We ran r2SCAN+rVV10 on SnCdSb2 (Pmc2_1, No. 26) and found that its bulk modulus is 44 GPa. When GdFeC2 (Amm2) is calculated with r2SCAN, the bulk modulus is 150 GPa. We ran HSE06 on HfZnLi2O4 (I-4, No. 82) and found that its formation energy is -2.42 eV per atom. We ran r2SCAN on KNaVF6 (P4/nmm) and found that its density is 2.69 g/cm³, its energy above competing phases is 1 meV/atom and its cohesive energy is 4.52 eV/atom. When MgNiCo2O4 (C2/m) (transition: Curie) is calculated with r2SCAN+U fit to orders, Monte Carlo, the Curie temperature by the fit to orders is 212 K. We ran HSE06 on NbTl3S4 (I-43m, No. 217) and found that its calculated least direct gap is 3.13 eV. As measured, NbTl3S4 (I-43m) has an optical gap of 2.5 eV (optical transmittance edge). When Lu2S3 (Pnma, No. 62) is calculated with HSE06, the magnetic moment is 0.00 μB per atom. We ran r2SCAN+U on Fe2AuF3 (C2) and found that its formation energy is -1.45 eV per atom.